Calculated properties

| Formula | Symmetry | Theory | Total magnetic moment per atom [Bohr magnetons per atom] |
|---|---|---|---|
| N2O5S2F4 | P1 | r²SCAN+rVV10 | 0.0 |
| AuLa15O24 | I4/m | HSEsol | 0.0 |